Calculated properties

SiSn [F-43m] / GLLB-SC (remark: doubtful) / effective mass of electrons 0.14 mₑ
GeLiNaO6Te [R3, no. 146], (0001) in-plane biaxial strain of -2% / HSE / effective mass of electrons 0.49 mₑ
B5PAs4 [R3m] / SCAN / effective mass of electrons 0.30 mₑ
CAl4Cl6O [R3m], at 1 GPa / rMS-RPBEl (remark: doubtful) / effective mass of electrons 1.47 mₑ
CuGaO6Si2 [R3, no. 146], 5 GPa / GLLB-SC / effective mass of electrons 0.40 mₑ
Al5B2P7 [R3m, no. 160], 4 GPa / GGA-PBEsol / effective mass of electrons 0.36 mₑ
C3I3N3 [R-3c] / HSE06+D3(BJ) (remark: doubtful) / effective mass of electrons 1.13 mₑ
Y2ScGaN4 [Pmmm] / r²SCAN / effective mass of electrons 0.23 mₑ
Bi2PS2 [C2/m] / LAK (remark: doubtful) / effective mass of electrons 0.32 mₑ
C34H24Te2 [C2/c, no. 15] / SCAN+rVV10 / effective mass of electrons 1.26 mₑ
ordered RbSr0.5Ca0.5As0.5P0.5 [Pm, no. 6], [100] axis strained uniaxially by +3% / TM / effective mass of electrons 0.25 mₑ
Al2AsBiH2Rb2 [Pm, no. 6], [010] axis strained uniaxially by -1.6% / r²SCAN / effective mass of electrons 0.15 mₑ
CsRbLi2Br4 [Imm2], +3.6% shear strain between [100] and [010] / r2SCAN+D3(BJ) / effective mass of electrons 0.39 mₑ
Cd3Mg3S4Se2 [P3m1, no. 156], (0001) in-plane biaxial strain of -1.5% / PBEsol+D3 / effective mass of electrons 0.17 mₑ
GeMg6O8 [Fm-3m, no. 225], (001) in-plane biaxial strain of -1.6% / mTASK / effective mass of electrons 0.43 mₑ
AgAlSiTe4 [I-4], +2.4% uniaxial strain along [001] / LAK / effective mass of electrons 0.57 mₑ